We ran r2SCAN+rVV10 on the etch step (*Ge)3GeH + MeOH(g) → (*Ge)3Ge(OCH3) + H2(g) (MeOH replacing H) on slab of Ge(111) whose top-layer atoms are each capped with one H (A_cell = 1.25 nm²) (remark: its k-points omit Γ, so the gap may be too wide) and found that its lowest unoccupied eigenvalue of the reacted slab, referenced to the vacuum level, with no gas-phase products present is -3.18 eV.
When the etch step (*Si)2(*SiH)Si• + COF2(g) → (*Si)2(*SiH)SiF + COF(g) (the dangling bond taking F from COF2) on Si(100)-(2×1), with one H on each dimer atom (1.18 nm² cell) is calculated with HSE06-D3(BJ)//r2SCAN+rVV10 (remark: its k-points omit Γ, so the gap may be too wide), the lowest unoccupied eigenvalue of the reacted slab, referenced to the vacuum level, with no gas-phase products present is -3.61 eV.
When the reaction Ge-O-H* + InMe3 → Ge-O-InMe2* + CH4 (next cycle's ligand exchange; following O-H* + GeCl4 → O-GeCl3* + HCl and then O-GeCl3* + H2O → O-GeCl2(OH)* + HCl and then O-GeCl2(OH)* + H2O → O-GeCl(OH)2* + HCl and then O-GeCl(OH)2* + H2O → O-Ge(OH)3* + HCl; the grafted Ge is bonded to one O of the surface) on α-cristobalite SiO2(101) with 4.9 single silanols per nm² (1.63 nm² cell) is calculated with HSE06-D3(BJ)//r2SCAN+rVV10, the vacuum-aligned lowest empty level of the slab after reaction and purge of any gaseous product is -1.68 eV.